compound & symmetry & functional & remark & result \\
\hline
orthorhombic NaCaMnO$_{4}$ & Fdd2 & r2SCAN+U & the magnetic order is undecided & net magnetization 0.29 μ_B/atom \\
rhombohedral Dy$_{3}$ScS$_{6}$ & R-3 & r2SCAN & - & enthalpy of formation -2.33 eV per atom \\
tetragonal Ag$_{2}$NdO$_{4}$ & I4$_{1}$/a & PBE & 4f moments left out & net magnetization 0.10 μ_B/atom \\
orthorhombic Cs$_{3}$NiO$_{4}$ & Imm2 & r2SCAN+rVV10 & - & net magnetization 0.00 μ_B/atom \\